Q: What does HSE06 hybrid DFT give for BaAg₂GeSSe₃ (P1) (+2% axial strain in the [100] direction) (remark: without LO-TO splitting)?
A: The highest optical phonon frequency at Γ is 372 cm^-1.

Task: estimate the MACE-MPA-0 (machine-learned potential) result for Ba₅In (P4/mmm) (-1.2% biaxial strain parallel to (100)) (remark: without LO-TO splitting).
Answer: highest optical phonon frequency at Γ 86 cm^-1

Task: estimate the rVV10 result for TiIrZnAl (F4̄3m) (remark: without LO-TO splitting).
Answer: highest optical phonon frequency at Γ 277 cm^-1

Task: estimate the PET-OMat-S (machine-learned potential) result for HfNbMo₆ (P4/mmm) (remark: without LO-TO splitting).
Answer: highest optical phonon frequency at Γ 247 cm^-1

Q: What does SevenNet-l3i5 (machine-learned potential) give for YScCu₂Ge₂ (P3m1) (remark: without LO-TO splitting)?
A: The highest optical phonon frequency at Γ is 208 cm^-1.

Task: estimate the r2SCAN meta-GGA result for Ba2YAlO5 (Imma) (on the lattice of Ba2InAlO5) (remark: without LO-TO splitting).
Answer: highest optical phonon frequency at Γ 824 cm^-1

Q: What does r2SCAN meta-GGA give for BeCN₂ (I4̄m2) (+1% axial strain in the [001] direction) (remark: without LO-TO splitting)?
A: The highest optical phonon frequency at Γ is 2172 cm^-1.

Task: estimate the DFT (PBEsol) result for Zn₂GaPN₄ (I4̄) (+3% biaxial strain parallel to (001)) (remark: without LO-TO splitting).
Answer: highest optical phonon frequency at Γ 844 cm^-1

Task: estimate the PET-OMat-S (machine-learned potential) result for MgBeSn₂P₂As₂ (P1) (+2% biaxial strain parallel to (001)) (remark: without LO-TO splitting).
Answer: highest optical phonon frequency at Γ 499 cm^-1

Q: What does PET-MAD-S 1.6 (machine-learned potential) give for Ta2WCN2 (Cm) (remark: without LO-TO splitting)?
A: The highest optical phonon frequency at Γ is 621 cm^-1.

Q: What does r2SCAN meta-GGA give for ordered Sc₀.₂₅Ga₀.₂₅Al₀.₅N (P3m1) (-0.5% axial strain in the [0001] direction) (remark: without LO-TO splitting)?
A: The highest optical phonon frequency at Γ is 788 cm^-1.

Task: estimate the vdW-DF2 result for 1T-TaTe₂ (P3̄m1) (remark: without LO-TO splitting).
Answer: highest optical phonon frequency at Γ 185 cm^-1